First-principles data

crystal; symmetry; case; method; result
Mn-Fe-Co compound MnFe2Co3; No. 123; +2.4% (110) biaxial strain, out-of-plane dimension fixed; DFT-LDA; magnetic moment 2.3 μB per atom
SiSTe; No. 166; (0001) biaxial strain, ε = +0.75%; rVV10; wavenumber of the lowest-lying optical phonon at the Brillouin zone centre (negative if imaginary) 24.05 cm⁻¹
scandium telluride Sc2Te; No. 139; (001) biaxial strain, ε = -3%; HSE06 hybrid DFT; mean atomic volume 22 A^3/atom
Rb2LiBi; Cmcm; -; vdW-DF-C09; wavenumber of the lowest-lying optical phonon at the Brillouin zone centre (negative if imaginary) 41.20 cm⁻¹